DFT results

At the r2SCAN+rVV10 level, a Si atom (bonded to F and 3 C) of intact adsorbed SiMe3F on amorphous HfO2 surface with OH at an areal density of 6.7 nm⁻² (coverage = 0.84/nm2) (remark: one small patch, and a learned potential made the glass) shows a d(Si–F) of 1.65 Å, a Si-C bond length (min) of 1.85 Å, a largest bonded Si–C distance of 1.86 Å and a z − z(top heavy atom of the adsorbate-free surface) of 0.0 Å.